Computed values

Task: estimate the HSE06 result for CsRbHg2Bi2 (space group P4mm).
Answer: calculated energy band gap 0.00 eV

Task: estimate the r²SCANh result for Sn3HfO8 (space group Pmmm, no. 47).
Answer: calculated lowest direct bandgap 3.247 eV